SrMgPd$_2$Ga (space group I$\bar{4}$m2, no. 119), neutral $\mathrm{V_{Pd}}$, pure-element reservoirs, 25-atom supercell by r²SCAN → formation enthalpy 1.55 eV
W2Ru3Ir3 (space group P-6m2), neutral W-on-Ru antisite, 24-atom cell, from the pure elements by LDA (remark: doubtful: it includes the strain energy of another functional's geometry) → formation enthalpy 0.57 eV
Hf$_2$Ta$_2$C$_3$ (space group P$\bar{1}$, no. 2), neutral $\mathrm{C_{i}}$, pure-element reservoirs, 35-atom supercell by HSE06 (remark: doubtful: it includes the strain energy of another functional's geometry) → formation enthalpy -0.97 eV
YFBr$_2$, neutral $\mathrm{V_{Y}}$ in a sheet, pure-element reservoirs, 36-atom supercell by AM05 (remark: doubtful: it includes the strain energy of another functional's geometry) → formation enthalpy 11.78 eV
Pt$_2$NiCu$_5$ (space group Pmmm, no. 47), neutral $\mathrm{Cu_{Pt}}$, pure-element reservoirs, 32-atom supercell by HSE06 (remark: doubtful: it includes the strain energy of another functional's geometry) → formation enthalpy 0.56 eV
MgAgP (space group F$\bar{4}$3m, no. 216), neutral $\mathrm{V_{Mg}}$, pure-element reservoirs, 24-atom supercell by HSE06 (remark: doubtful: it includes the strain energy of another functional's geometry) → formation enthalpy 2.68 eV
PdNi$_2$InSb (space group P3m1, no. 156), neutral $\mathrm{V_{In}}$, pure-element reservoirs, 30-atom supercell by r2SCAN+rVV10 → formation enthalpy 3.06 eV
NaCoNi2O6 (space group C2/m), neutral O vacancy (site 1 of 2), 30-atom cell, from the pure elements by GGA-PBEsol → formation enthalpy 2.18 eV
La$_3$Rh$_7$Au$_2$ (space group C2/m, no. 12), neutral $\mathrm{V_{Au}}$, pure-element reservoirs, 36-atom supercell by r2SCAN+D3(BJ) → formation enthalpy 1.53 eV
Al$_3$BN$_2$P$_2$ (space group P3m1, no. 156), neutral $\mathrm{O_{i}}$, pure-element reservoirs, 32-atom supercell by HSE06 (remark: doubtful: it includes the strain energy of another functional's geometry) → formation enthalpy -1.63 eV
Hf$_2$Zr$_2$MoC$_5$ (space group R3m, no. 160), neutral $\mathrm{V_{C}}$ (site 1 of 5), pure-element reservoirs, 30-atom supercell by r²SCAN → formation enthalpy 1.27 eV
post-perovskite sodium zinc fluoride (space group Cmcm, no. 63), neutral $\mathrm{Zn_{Na}}$, pure-element reservoirs, 30-atom supercell by HSE06 (remark: doubtful: it includes the strain energy of another functional's geometry) → formation enthalpy 4.22 eV
KCu$_2$TaSe$_4$ (space group Pm, no. 6), neutral $\mathrm{Ta_{Cu}}$ (site 2 of 2), pure-element reservoirs, 32-atom supercell by r2SCAN+SOC (remark: doubtful: it includes the strain energy of another functional's geometry) → formation enthalpy 1.38 eV
Si$_{15}$C (space group Cmm2, no. 35), neutral $\mathrm{C_{i}}$, 32-atom supercell, Si-rich conditions by SevenNet-l3i5 (machine-learned potential) → formation enthalpy 0.36 eV
antifluorite magnesium germanide (space group Fm$\bar{3}$m, no. 225), neutral $\mathrm{Ge_{Mg}}$, 24-atom supercell, Ge-rich conditions by LDA → formation enthalpy 0.75 eV
tetragonal PdRb2I2Br4 (space group I4/mmm), neutral rubidium vacancy, 36-atom supercell, referenced to the pure elements by GGA-PBEsol → formation enthalpy 3.80 eV
Hf$_2$TaSe$_6$, neutral $\mathrm{Hf_{Ta}}$ in a sheet, pure-element reservoirs, 36-atom supercell by vdW-DF2 (remark: doubtful: it includes the strain energy of another functional's geometry) → formation enthalpy -1.75 eV
K$_2$AcLaS$_4$ (space group P2/m, no. 10), neutral $\mathrm{Cu_{i}}$, pure-element reservoirs, 32-atom supercell by HSE06 (remark: doubtful: it includes the strain energy of another functional's geometry) → formation enthalpy 2.25 eV
Cs$_2$PdSeTe (space group Imm2, no. 44), neutral $\mathrm{Pd_{Te}}$, pure-element reservoirs, 35-atom supercell by GGA-PBEsol → formation enthalpy 2.50 eV
Ti$_6$RuCu$_5$ (space group Cm, no. 8), neutral $\mathrm{V_{Ti}}$ (site 3 of 4), pure-element reservoirs, 36-atom supercell by MACE-MPA-0 (machine-learned potential) → formation enthalpy 2.55 eV
LaCuZnGa2 (space group I-4m2), neutral Cu vacancy, 25-atom cell, from the pure elements by LDA (remark: doubtful: it includes the strain energy of another functional's geometry) → formation enthalpy 1.13 eV
MgZn$_2$S$_3$ (space group Cmc2$_1$, no. 36), neutral $\mathrm{O_{i}}$, pure-element reservoirs, 48-atom supercell by GGA-PBEsol → formation enthalpy -0.81 eV
LaAuS2 (space group Pbcm), neutral S interstitial, 32-atom cell, from the pure elements by HSE06 (remark: doubtful: it includes the strain energy of another functional's geometry) → formation enthalpy 1.34 eV
Hf3P (space group Cmcm), neutral H interstitial, 24-atom cell, Hf-rich by PET-OMat-S (machine-learned potential) → formation enthalpy -0.52 eV